First-principles data

Ga2MoZr2 (space group P4/mbm, #127) by DFT (r2SCAN) -> Vzz at the Zr nucleus 0.89 ×10²¹ V/m², η of the EFG at Zr 0.89, abs(CQ) for Zr 3.81 MHz, Zr NQR frequency ν_NQR (highest line) 1.03 MHz, Vzz at the Mo nucleus 9.90 ×10²¹ V/m², η of the EFG at Mo 0.00
AgZn3 (space group Imm2, #44) by DFT (r2SCAN) -> E_form -0.03 eV/atom; vs expt.: AgZn3 (P63/mmc): formation enthalpy -21.8 kJ/mol, or -0.0564 eV/atom (298 K)
RhRu2V5 (space group I4/mmm, #139) by DFT (r2SCAN) -> magnetization 0.20 T, spin polarization at the Fermi level 69 %
C9H18Cu2N7 (space group P-1, #2) by r2SCAN+rVV10 shifted to the HSE06 gap -> refractive index at 589 nm in a direction 48° from the a axis 1.62, refractive index n for 589 nm light polarised at 38° to the c axis 1.69, 589 nm refractive index along an indicatrix axis inclined at 45° to b 1.71
Cl2H12N4Pt (space group I4/mmm, #139) by r2SCAN+rVV10 -> average volume per atom 11.1 A^3/atom
CaZnBi2 (space group I4/mmm) by r2SCAN+rVV10 -> abs(CQ) for Zn 4.35 MHz, Zn NQR frequency ν_NQR (highest line) 1.31 MHz
NiRu2V3 (space group Cmmm, #65) by DFT (r2SCAN) -> E_form -0.24 eV/atom
MgTe (space group R-3m, #166) by r2SCAN+rVV10 -> modulus of rigidity 8.8 GPa, modulus of elasticity 23.0 GPa, Poisson ratio 0.31, calculated density 3.81 g/cm³, B 16.3 GPa, elastic anisotropy index Aᵁ 3.3; vs expt.: MgTe (wurtzite, P63mc): density 3.85 g/cm³
C6H8N2O (space group P21/c) by r2SCAN+rVV10 -> n(C 2p) per atom summed over filled states 2.7, carbon 2p band centre (filled states only, valence band top at zero) -5.08 eV, n(H 1s) per atom summed over filled states 0.6, hydrogen 1s band centre (filled states only, valence band top at zero) -6.06 eV, n(O 2p) per atom summed over filled states 4.7, oxygen 2p band centre (filled states only, valence band top at zero) -4.05 eV
CaI4Ra (space group P2/c, #13) by r2SCAN+rVV10 -> mean Bader basin volume V_Bader of Ra 33.1 Å³, mean Bader basin volume V_Bader of Ca 15.1 Å³, mean Bader basin volume V_Bader of I 54.1 Å³
BiMg5Y6 (space group Immm, #71) by DFT (r2SCAN) -> E_form -0.25 eV/atom
pseudobrookite MgO5Ti2 by GW (G0W0 from r2SCAN) -> computed band gap 4.92 eV; vs expt.: band gap 3.6 eV (298 K)
Np2Se6Tl2Zr (space group C2/m, #12) by r2SCAN+rVV10 -> hole effective mass along a 0.32 m₀, hole effective mass along b 0.67 m₀
AlIrRuSc (space group F-43m, #216) by DFT (r2SCAN) -> E_form -0.88 eV/atom
IrNpO6Pb (space group P-31c, #163) by r2SCAN shifted to the HSE06 gap -> ordinary index no at 589 nm (E ⊥ c) 3.30, refractive index along the c axis at 589 nm 2.49
SrCa4InAl5 (space group P-6m2) by DFT (r2SCAN) -> lightness (L*) 78, CIELAB a* 0.00, CIELAB b* -1, metric chroma C*ab 1
AgCu2F6 (space group C2/m) by DFT (r2SCAN) -> normalized volume derivative of the magnetic moment, (V/M)(dM/dV) 0.02, B 61.5 GPa
LaMgAuGa (space group F-43m) by DFT (r2SCAN) -> n(Ga 4s) per atom summed over filled states 1.4, centroid of the occupied Ga 4s PDOS (EF = 0) -5.99 eV, n(Ga 4p) per atom summed over filled states 2.4, centroid of the occupied Ga 4p PDOS (EF = 0) -1.89 eV
GeS2 (space group Ibam, #72) by r2SCAN+rVV10 -> abs(CQ) for S 29.0 MHz, S NQR frequency ν_NQR (highest line) 15.3 MHz
Ga2Nb2Ti3 (space group R-3m, #166) by DFT (r2SCAN) -> n(Ti 3d) per atom summed over filled states 2.8, centroid of the occupied Ti 3d PDOS (EF = 0) -1.39 eV, n(Nb 4d) per atom summed over filled states 4.4, centroid of the occupied Nb 4d PDOS (EF = 0) -1.67 eV, n(Ga 4s) per atom summed over filled states 1.2, centroid of the occupied Ga 4s PDOS (EF = 0) -6.80 eV
Fe5Rh3 (space group Cmmm, #65) by DFT (r2SCAN) -> magnetization 2.07 T, spin polarization at the Fermi level -40 %
BiCl6Na2Tl (space group R3, #146) by r2SCAN+rVV10 -> minimum Bi–Cl interatomic distance 2.70 angstrom, minimum Na–Cl interatomic distance 2.73 angstrom, minimum Tl–Cl interatomic distance 3.10 angstrom
Ag6F12La (space group R-3, #148) by DFT (r2SCAN) -> Curie point temperature 38 K, mean-field estimate of the ordering temperature 199 K, Weiss temperature θW 199 K, bandwidth of spin-wave excitations 413 meV
Cu9MgY2 (space group R-3m, #166) by DFT (r2SCAN) -> mean net atomic charge of Y from Bader analysis 1.52 e, mean net atomic charge of Mg from Bader analysis 1.57 e, mean net atomic charge of Cu from Bader analysis -0.51 e
F6Fr2GaLi (space group P-3m1, #164) by r2SCAN shifted to the HSE06 gap + SOC -> energy at which direct absorption first reaches 1 per micrometre 8.04 eV, computed absorption edge offset above Eg 0.07 eV, energy at which direct absorption first reaches 10 per micrometre 8.88 eV, direct optical absorption coefficient α at λ = 589 nm 0.00 per μm, ideal solar cell efficiency for a 0.5 μm thick absorber with direct absorption only 0.0 %
BaNbO8P2 (space group C2/m, #12) by DFT (r2SCAN) -> density-of-states mass of conduction electrons 5.5 m₀, effective density of states for electrons at T = 300 K 3.2e+20 cm^-3, energy difference from the first conduction band to the next with the same spin 0.09 eV, hole mass 16 m₀, hole density-of-states effective mass 20 m₀, effective DOS Nv (T = 300 K) 2.3e+21 cm^-3
CaPt2Sn (space group P63/mmc) by DFT (r2SCAN) -> mean net atomic charge of Ca from Bader analysis 1.42 e, mean net atomic charge of Pt from Bader analysis -1.06 e, mean net atomic charge of Sn from Bader analysis 0.70 e
Fe4Rh5Au (space group P4/mmm) by DFT (r2SCAN) -> bare Drude plasma energy 5.00 eV, minimum unscreened plasma energy over polarizations 4.15 eV, solar absorptance of an opaque sample 39 %, visible light transmittance of a 10 nm film 14 %, width of the photon-energy range with hyperbolic dispersion 0.00 eV, ⟨ε2^inter⟩ (800–2500 nm) 29
Ir4Sc3Ti (space group P4/mmm, #123) by DFT (r2SCAN) -> abs. cross section per particle volume (small sphere in water, 400–700 nm) 15 μm²/μm³, abs. cross section per particle volume (small sphere in water, 700–1350 nm) 3.4 μm²/μm³
ErLa2Rb3Se6 (space group C2/m, #12) by r2SCAN+rVV10 shifted to the HSE06 gap (remark: 4f levels left out) -> energy at which direct absorption first reaches 1 per micrometre 3.36 eV, computed absorption edge offset above Eg 0.44 eV, energy at which direct absorption first reaches 10 per micrometre 3.49 eV, direct optical absorption coefficient α at λ = 589 nm 0.00 per μm, ideal solar cell efficiency for a 0.5 μm thick absorber with direct absorption only 1.7 %
La2ScCrSe6 (space group P21/c) by DFT (r2SCAN) -> mean net atomic charge of La from Bader analysis 1.88 e, mean net atomic charge of Sc from Bader analysis 1.78 e, mean net atomic charge of Cr from Bader analysis 1.30 e, mean net atomic charge of Se from Bader analysis -1.14 e
Ga2Se2Te2Zn (space group P1, #1) by hybrid DFT (HSE06) -> computed band gap 2.10 eV